Simulation summary

When Y4CoCr3O12 (P-1) is calculated with r²SCAN+U and HSE06, the largest ωLO among the polar modes is 720 cm-1.
We ran DFT (r2SCAN) on MgNb2S4 (Pnnm) (at 300 K) and found that its phononic part of the thermal conductivity for heat flow along the crystallographic a axis is 18 W/m-K, its lattice thermal conductivity along the b axis is 4.7 W/m-K and its lattice thermal conductivity κl in the c direction is 21 W/m-K.